Within LAK on r2SCAN geometries, a Ga atom (bonded to 5 O at 1.80 to 2.08 Å) in amorphous InGaZnO4 cooled from the melt at 270 K/ps (non-defective cell, melt-quench realization 8) (remark: such values missed their lab check; a learned potential made the glass) is found to have a C_Q(⁷¹Ga) of 16.2 MHz.
The initial uptake of MoO2Br2 with no inhibitor on Mo(110) (bare) vs. AlN(0001) (top Al atoms: 75% NH2, 25% NH3) (partial pressure of the precursor: 10 Pa) was studied in transition-state theory on rev-vdW-DF2//r2SCAN+rVV10 (no better than guessing on published processes) (remark: this method missed its lab check on sticking probabilities; first steps on ideal surfaces, not a film's selectivity; this approach missed its lab check on selectivity; uptake on Mo(110) may be too high), where its log10[uptake rate on Mo(110) / uptake rate on AlN] at 250 °C equals 4.9, its log10[uptake rate on Mo(110) / uptake rate on AlN] at 400 °C equals 4.9 and its log10[uptake rate on Mo(110) / uptake rate on AlN] at 550 °C equals 4.9.